PBE run on PbMgSe2 (#166) finished: enthalpy of formation = -0.86 eV per atom